DFT results

- TiNb2Mo3 (Cmmm): WC (remark: doubtful: it includes the strain energy of another functional's geometry) formation energy -0.11 eV/atom
- CaYSeS (P4mm), 4 + 4 superlattice: r²SCAN crystal density 4.287 g/cm³, mean nearest-neighbour distance 2.808 Å, lattice parameter along the a axis 4.036 Å, lattice constant c 22.82 Å, mean separation ⟨d⟩ between selenium and its 6 closest neighbors 2.877 Å, mean separation ⟨d⟩ between sulfur and its 6 closest neighbors 2.831 Å
- Co2 Cu1 Pd1 Pt1 Si1 (Pmm2, orthorhombic), 1 + 1 superlattice: MACE-MPA-0 (machine-learned potential) formation energy 0.02 eV/atom
- Co4 N1 Ni4 (I4/mmm, tetragonal), 1 + 1 superlattice: GGA-PBEsol electronic density of states near the Fermi level (within about 0.4 eV) 1.324 states/eV per atom, spin polarization P close to the Fermi level -58.04 %, largest atomic spin magnetic moment 1.232 Bohr magnetons